Computed values

formula & space group & case & method & remark & result \\
\hline
NiPd$_2$Te$_2$ & Ibam & DFT-r2SCAN optimised structure, c$_0$ < a$_0$ < b$_0$ & GGA-PBEsol & - & ⟨v$_F$⟩ 4.60 ×10⁵ m/s \\
Ir(111)-(2×2) with 0.25 ML of O in fcc sites & - & surface Ir atom (bonded to 9 Ir, and to F of the adsorbate; 1.2 Å below the adsorbate-free surface's top heavy atom) beside adsorbed atomic F, coverage = 0.98/nm2 & PBEsol ΔSCF on r2SCAN+rVV10 geometries & its lab check passed, but had no case like this & BE(Ir 4f7/2) relative to the Fermi edge with single-line experimental calibration 60.83 eV; ΔBE(Ir 4f7/2) vs. the substrate peak 0.02 eV \\